DFT results

Within DFT (r2SCAN), Ba$_2$SrPt$_2$ (space group R$\bar{3}$, No. 148) is found to have a mean atomic volume of 32.7 Å³ per atom.
Ba in 30 nm of Ga25In11N36 was studied in HSE06 with charge correction, with the valence edge from PBE+U shifted to HSE06, where its trap level above the valence band edge equals 1.121 eV.